Calculated properties

According to r2SCAN meta-GGA, the (102) surface of Fe2Rh (I4/mmm) has a surface energy of 2.47 J/m2.
At the r2SCAN+rVV10 level, a (0001)-oriented surface of Cu2Mg5Cd3I18 (P321) shows a surface energy of 0.11 J/m2.
At the r2SCAN meta-GGA level, a (110)-oriented surface of Zn2AuInTe4 (I-4) (remark: may be polar) shows a surface energy of 0.30 J/m2.
According to r2SCAN meta-GGA, the (132) surface of CoNi2Si6 (Immm) (no spin) has a surface energy of 1.59 J/m2.
At the r2SCAN meta-GGA level, a (2-1-12)-oriented surface of BaMgMn2O6 (P-31m) shows a surface energy of 0.88 J/m2.
At the r2SCAN+rVV10 level, the (031) surface of Ir3Ge2Te (Pnma) shows a surface energy of 1.35 J/m2.
According to r2SCAN+U, the (0001) surface of FeAlO3 (R3c) has a surface energy of 1.70 J/m2.
According to r2SCAN meta-GGA, the (221) surface of La3InPo6 (Cmc21) has a surface energy of 0.34 J/m2.
At the r2SCAN meta-GGA level, a (111)-oriented surface of AgGeAsSe3 (Cc) shows a surface energy of 0.30 J/m2.
At the r2SCAN+rVV10 level, the (0001) surface of 2H-NbS2 (P63/mmc) shows a surface energy of 0.19 J/m2.
At the r2SCAN+rVV10 level, a (0001)-oriented surface of PdSnS4 (R-3m) shows a surface energy of 0.16 J/m2.
According to r2SCAN meta-GGA, a (012)-oriented surface of Rh8ZnGeSi2 (Pm) has a surface energy of 2.08 J/m2.